Computed values

compound; symmetry; system; functional; remark; result
SiO₂/Si₃N₄; -; "Si atom (bonded to 3 O at 1.61 to 1.63 Å and 1 Si at 2.63 Å; 1.5 Å from the defect's centre; 3.4 Å into the amorphous SiO2 from the interface) at an O vacancy (charge 0; 2.7 Å into the amorphous SiO2 from the interface) in a stack"; r²SCAN ΔSCF on HSE06 geometries; "atoms' shifts narrowly missed their lab check; one small model of the interface; the frozen core made Si's shifts 12% too large in test molecules; includes this model's interface dipole"; core-level Si 2p binding-energy shift (relative to the mean line inside the amorphous Si3N4 without the defect) 0.77 eV
SiBr3 adsorbed on Mo(321); -; -; RPBE//rev-vdW-DF2; "the same calculation in rev-vdW-DF2 missed its lab check; some starts fell apart, so it may be short-lived"; formation energy (against HBr(g), SiH4(g) and H2(g)) -2.72 eV
amorphous Si₃N₄ at coverages of 4.3 NH₂/nm² and 4.3 NH/nm² after conversion of one N-H* site to N-MoOF₃* by MoOF₄ with release of HF; -; reaction MoOF3* + H2 → MoHOF2* + HF, 1.16 nm² surface unit cell; r²SCAN+rVV10; "not checked against measurements; its edge-sharing tetrahedra may be unusually reactive; one patch of a glass that a learned potential made; the slab has a lower form"; "reaction energy (from the separated reactants to the adsorbed products) 0.71 eV; reaction energy (from the separated reactants to the separated products) 1.26 eV; desorption energy of the gaseous product 0.55 eV"
gaseous Ta(OMe)2; -; name: dimethoxotantalum; binary-encounter-Bethe (BEB) theory on Hartree-Fock orbitals with an ωB97M-V threshold; "not checked against measurements; Hartree-Fock's electronic state may differ from DFT's; a ground state's spin is unsure"; "peak total electron-impact ionization cross section 13.8 Å²; electron energy at the peak of the ionization cross section 74 eV"
pristine (100) surface of TiN; -; WOCl4 adsorbed, 1.16 nm² surface unit cell; transition-state theory on optB88-vdW//r²SCAN+rVV10; not checked against measurements; "Arrhenius activation energy of molecular desorption (250 °C) 4.52 eV; log10 of the rate constant of molecular desorption in s⁻¹ (150 °C) -35.3; log10 of the rate constant of molecular desorption in s⁻¹ (250 °C) -24.9; log10 of the rate constant of molecular desorption in s⁻¹ (350 °C) -18.0; log10 of the rate constant of molecular desorption in s⁻¹ (450 °C) -13.0"
InGaZnO₄ in the amorphous phase; -; Zn atom (bonded to 4 O at 1.91 to 2.07 Å), melt-quench model no. 8, without defects; LAK on r²SCAN geometries; "such values missed their lab check; a learned potential made the glass"; quadrupole coupling C_Q of ⁶⁷Zn 33.4 MHz
bare Ru(0001); -; "(cyclopentadienyl)tris(dimethylamido)hafnium adsorbed on a full inhibitor layer of butanethiol (bound by BuSH → C4H9S* + ½ H2; 5.7 per nm²), less one molecule per cell,, 1.57 nm² cell, gas at 10 Pa"; transition-state theory on rev-vdW-DF2//r²SCAN+rVV10; "not checked against measurements; with estimated vibrations"; log10 of the equilibrium fractional coverage by the intact molecule, ignoring reactions (250 °C) -10.3
amorphous In-Ga oxide (In:Ga = 1:5); -; "Ga atom (bonded to 5 O; 2.55 Å from the defect) at interstitial H (charge +1; as a hydroxyl; nearest metals Ga at 2.3 Å, Ga at 2.6 Å, Ga at 2.6 Å, Ga at 2.7 Å and Ga at 2.9 Å)"; r²SCAN; "not checked against measurements; a learned potential made the glass; without the cell's charged background, about 0.2 eV higher per unit of positive charge; with the core hole its sign may differ"; "initial-state Ga 1s binding-energy shift (relative to its element's mean in the defect-free film) -0.01 eV; initial-state Ga 1s binding-energy shift (relative to the same atom without the defect) 0.13 eV"
aqueous-phase [Ga(C₂H₅O₇P₂)(OH)(H₂O)₂]−; -; "trigonal bipyramidal, singlet, ligand bound by 2 phosphoryl O, protonated at alcohol O and phosphoryl O; ligand, in any protonation state: 1-hydroxyethane-1,1-diphosphonate"; B3LYP-D4/C-PCM with no outer waters; -; "O-H bond length of the most positive H 0.972 Å; zero-point energy 427.0 kJ/mol; coordination number of Ga 5"
Cu(100) with subsurface interstitial N; -; N areal density 1.7 nm⁻², energetically preferred site in the top 2.15 Å of the solid; r²SCAN+rVV10 on rescaled rev-vdW-DF2 geometries; the same calculation in rev-vdW-DF2 missed its lab check on pure metals; "absorption energy (N taken from gaseous NH3 minus 3/2 H2, negative if exothermic) 3.25 eV; energy relative to N on the surface 1.96 eV"
adsorbed Ru(C₂H₅)Cl₃ + adsorbed H → adsorbed RuCl₃ + adsorbed C₂H₆ on Al-terminated RuAl(100); -; -; r²SCAN+rVV10//rev-vdW-DF2; "this method puts whole depositions too far uphill; a bond is so stretched that an adsorbate may be little more than its pieces"; reaction energy (each species adsorbed separately) 0.48 eV
one K atom on free-standing pristine monolayer 1T-SnS2; -; -; RPBE on r²SCAN+rVV10 geometries; the same calculation in r2SCAN+rVV10 missed its lab check; binding energy (at its deepest site, against the free atom, positive if bound) 2.26 eV
gaseous Ru(Me-amd)2⁻; -; doublet, anion of: bis(N,N'-dimethylacetamidinato)ruthenium; ωB97X-D3(BJ); more diffuse functions might bind the anion more; "Hirshfeld charge on the Ru atom 0.07 e; Hirshfeld charge on each N,N'-dimethylacetamidinato ligand -0.53 e; Hirshfeld spin population on the Ru atom 0.95; Hirshfeld spin population on each N,N'-dimethylacetamidinato ligand 0.03"
vacancy-compensated antipolar Pbca-Hf₀.₅Zr₀.₅O₂ (12.5 cation% Y, 6.25 cation% Ti, 3.12% of O sites vacant); -; relaxed lattice parameters and positions (zero stress), one Hf₁₃Zr₁₃Y₄Ti₂O₆₂ SQS, no configurational averaging; GGA-PBEsol; not checked against measurements; energy relative to the polar Pca21 phase -5.9 meV per formula unit
SiBrN(CH₃)₂(ads) → SiN(CH₃)₂(ads) + Br(ads) on TiSi(210) (Si termination, b < c < a setting); -; -; r²SCAN+rVV10//rev-vdW-DF2; not checked against measurements; reaction energy (each species adsorbed separately) -0.03 eV
strontium-doped tetragonal Hf₀.₅Zr₀.₅O₂ (space group P42/nmc) with Sr on 3.12% of its cation sites and compensating vacancies on 1.56% of its O sites; -; epitaxially strained to the (111) plane of the polar phase at -3% biaxial strain, in its own lowest-energy orientation, single Zr₁₆Hf₁₅SrO₆₃ SQS; r²SCAN+rVV10; "not checked against measurements; the tetragonal cell is distorted, and is tetragonal only on average"; "shortest edge of the pseudocubic cell 5.108 Å; middle edge of the pseudocubic cell 5.117 Å; longest edge of the pseudocubic cell 5.249 Å"
AlCl3 adsorbed on bare zinc-blende ZnS(110); -; coverage 0.82 per nm², intact; RPBE-D3//r²SCAN+rVV10; "the same calculation in r2SCAN+rVV10 missed its lab check; counts from the monomer, though the vapour can be largely dimers"; adsorption energy (negative if bound) -1.74 eV
amorphous oxide with a metal composition of In:Ga:Zn = 2:2:1; -; O atom (bonded to 1 In, 2 Ga and 1 Zn at 1.82 to 2.25 Å), melt-quench model no. 7, without defects; LAK on r²SCAN geometries; "such values missed their lab check; a learned potential made the glass"; quadrupole coupling C_Q of ¹⁷O 3.69 MHz
a-Al₂O₃ with 7.2 F/nm²; -; reaction Al* + 3 F* → Al vacancy + AlF3(g) at a top Al atom (originally bonded to 2 O and 2 F), surface unit cell of 1.11 nm²; HSE06-D3(BJ)//r²SCAN+rVV10; "not checked against measurements; one patch of a glass that a learned potential made; the surface is metastable, as it has a lower form"; desorption energy of the etch product 3.21 eV
uptake of one C₂H₂O₄ molecule by [TaO(OH)₃(H₂O)₂](aq) to produce [Ta(C₂O₄)(OH)₃(H₂O)](aq) with loss of 2 H₂O; -; ligand, in any protonation state: oxalate; PBE0-D3(BJ)/SMD//B3LYP-D4 with no outer waters; not checked against measurements, and ωB97M-V/SMD's mean absolute error on binding constants is 8.1 log units; log10 of the equilibrium constant at 25 °C 13.6
hydroxylated α-cristobalite SiO₂(101) (single silanols, 4.9 OH/nm²); -; "N atom (in C3H9AlNO; bonded to 2 H and Al; accepting an H bond from O) of the adsorbed product of the step O-AlMe(OiPr)* + NH3 → O-Al(NH2)(OiPr)* + CH4 (earlier: AlMe2(OiPr) monomer binds at O-H and loses Me as CH4), areal coverage of 0.61 per square nanometer"; r²SCAN+rVV10; the product may have lower forms; "bond length N-H 1.01 Å; bond length N-Al 1.83 Å; hydrogen-bond length from H to its acceptor (accepted from O) 2.01 Å; height above the adsorbate-free surface's top heavy atom 1.5 Å"
bare W(110) surface; -; 1,2-ethanedithiol adsorbed, cell footprint 1.13 nm², gas pressure set to 10 Pa; transition-state theory on rev-vdW-DF2//r²SCAN+rVV10; this method missed its lab check on desorption; log10 of the equilibrium fractional coverage by the intact molecule, ignoring reactions (250 °C) 0.0
transition state for gas-phase ligand exchange between AlCl₃ and SiH₂I₂ to give AlCl₂I and SiH₂ClI; -; singlet reaction channel; ωB97X-D3(BJ); -; "Si-Cl distance (forming bond) 2.35 Å; Si-Cl Mayer bond order (forming bond) 0.64"
orthorhombic titanium disilicide (TiSi₂); Fddd, No. 70; suspended 1.21 nm diameter [100]-oriented nanowire, bulk lattice parameters ordered a < b < c, periodic unit Ti₁₃Si₂₆ with 39 atoms; RPBE on rescaled r²SCAN geometries; "not checked against measurements; partly reconstructed from the ideal cut"; "excess energy over the bulk crystal (0 K) 0.482 eV/atom; excess energy per nominal surface area (0 K) 1.63 J/m²"
the reaction Mo((CH3)3CN)(N(CH3)2)* → Mo((CH3)3CN)* + N(CH3)2* on Si-terminated tetragonal MoSi2(112); -; -; harmonic transition-state theory on RPBE//rev-vdW-DF2; only an estimate, as no saddle converged; "log10 of the forward rate constant in s⁻¹ (200 °C) 4.9; log10 of the forward rate constant in s⁻¹ (300 °C) 6.3; log10 of the forward rate constant in s⁻¹ (400 °C) 7.3; log10 of the backward rate constant in s⁻¹ (300 °C, per site at unit coverages) 2.9"
amorphous oxide with a metal composition of In:Ga:Zn = 10:1:1; -; "O atom (bonded to 3 In and 1 Zn; 2.86 Å from the defect) at an O vacancy holding one H (charge -1; as H on metal; the missing O was bonded to 3 In and 1 Zn; nearest metals In at 1.7 Å, In at 2.0 Å, In at 2.3 Å, In at 3.5 Å and In at 3.9 Å)"; r²SCAN; "such values missed their lab check; a learned potential made the glass; it may ionize in a larger cell; metals trap two of the electrons, and in HSE06 such forms are almost never as stable as charge +1"; "quadrupole coupling C_Q of ¹⁷O 2.14 MHz; field-gradient asymmetry η 0.89"
cubic Zr₃In; Pm3̄m, No. 221; -; RPBE + Boltzmann transport with electron-phonon scattering; the same calculation in r2SCAN missed its lab check on Hall coefficients for a constant mean free path; "ordinary weak-field Hall coefficient at 295 K (negative if electron-like) 1.71 ×10⁻¹⁰ m³/C; phonon-limited Hall mobility at 295 K 5.2 cm²/(V s)"
a free-standing (101) film of 6 cation layers cut from tetragonal (P42/nmc) HfO2; -; indexed on a 3.6 × 3.6 × 5.2 Å cell, bare, doped with 1 N for O and 1 F for O per 45 Å² cell, dopants in the second cation layer; LDA on r²SCAN+rVV10 geometries; "not checked against measurements; includes the doped film's leaving its phase"; "solution energy (taking up HF and NH3 and giving off H2O) 1.145 eV per N; change on doping in the vacuum-level step (face near the dopants minus far face) -2.16 eV"
the gas-phase reaction LaCl2(OEt) → LaCl2 + OEt; -; -; a collision-limit estimate on ωB97M-V//PBE0-D3(BJ); not checked against measurements; "log10 of an upper bound on the high-pressure rate constant in s⁻¹ (200 °C) -35.6; log10 of an upper bound on the high-pressure rate constant in s⁻¹ (300 °C) -26.1; log10 of an upper bound on the high-pressure rate constant in s⁻¹ (400 °C) -19.4"
diamond cubic silicon; Fd3̄m, No. 227; B substitutional (B_{Si}), charge state -1; PBEsol (partly with r²SCAN force constants) + T-matrix; not checked against measurements; resonant phonon-scattering frequency 6.4 THz
pristine Co(0001); -; "C atom (in C2H5; bonded to 2 H and C, and to 3 Co of the surface) of reacted AlEt3 (split into C4H10Al (on Co) and C2H5 (on Co)), areal coverage of 1.19 per square nanometer"; r²SCAN ΔSCF on r²SCAN+rVV10 geometries; "its lab check passed, but had no case like this; other products may be lower"; core-level C 1s binding energy (from the Fermi level, calibrated to one measured line) 284.09 eV
non-crystalline In-Zn oxide of metal composition In:Zn = 2:1; -; "O atom (bonded to 2 In and 1 Zn; 3.60 Å from the defect) at an O vacancy (charge +2; the missing O was bonded to 3 In and 1 Zn; nearest metals In at 2.1 Å, In at 2.2 Å, Zn at 2.3 Å, In at 2.7 Å and Zn at 3.2 Å)"; r²SCAN; "not checked against measurements; a learned potential made the glass; includes a lasting rearrangement of the glass; without the cell's charged background, about 0.2 eV higher per unit of positive charge; with the core hole its sign may differ"; "initial-state O 1s binding-energy shift (relative to its element's mean in the defect-free film) 0.31 eV; initial-state O 1s binding-energy shift (relative to the same atom without the defect) 0.20 eV"